Calculated properties

| Formula | Space group | Functional | Result |
|---|---|---|---|
| Zn(NH3)CO3 | Pna21 | r2SCAN+rVV10 and r2SCAN | C11 38.6 GPa; C12 18.5 GPa; C13 14.3 GPa; C22 61.0 GPa; C23 28.9 GPa; C33 27.1 GPa |
| monoclinic SnAg2BaSe2S2 | C2, No. 5 | r2SCAN+rVV10 and r2SCAN | C46 -0.8 GPa |
| Cd2OS | Cmc21 | r²SCAN | C11 129 GPa; C12 62.4 GPa; C13 61.4 GPa; C22 135 GPa; C23 76.4 GPa; C33 83.9 GPa |
| monoclinic rubidium lithium molybdate (RbLiMoO4) | Cc, No. 9 | r²SCAN | C46 0.2 GPa |
| monoclinic Cu2C5NH4SBr | Pc, No. 7 | r²SCAN | C44 11.7 GPa; C55 9.9 GPa; C66 6.4 GPa; C15 -2.9 GPa; C25 -6.0 GPa; C35 -5.7 GPa |
| orthorhombic Cu2SrBaO4 | Amm2, No. 38 | r2SCAN and HSE06 | C44 15.3 GPa; C55 63.1 GPa; C66 35.3 GPa |
| monoclinic Hf3O3N2 | Cm, No. 8 | r²SCAN | C11 331 GPa; C12 155 GPa; C13 108 GPa; C22 343 GPa; C23 129 GPa; C33 338 GPa |
| hexagonal Cr2AuAgSe4 | P-6m2, No. 187 | r2SCAN and PBEsol+U | C11 89.0 GPa; C12 29.6 GPa; C13 47.5 GPa; C33 239 GPa; C44 3.8 GPa |
| LaYO2Te | I4mm | r²SCAN | C11 173 GPa; C12 41.7 GPa; C13 41.5 GPa; C33 121 GPa; C44 14.6 GPa; C66 57.0 GPa |
| orthorhombic indium tantalate (InTaO4) | Pnc2, No. 30 | r²SCAN | C11 294 GPa; C12 156 GPa; C13 108 GPa; C22 275 GPa; C23 152 GPa; C33 252 GPa |
| tetragonal AlGaMgO4 | P4122, No. 91 | r²SCAN | C11 375 GPa; C12 91.3 GPa; C13 149 GPa; C33 316 GPa; C44 143 GPa; C66 84.0 GPa |
| chalcopyrite SnMgSb2 | - | r2SCAN+rVV10 and r2SCAN | C11 57.8 GPa; C12 34.2 GPa; C13 34.7 GPa; C33 57.2 GPa; C44 25.0 GPa; C66 23.1 GPa |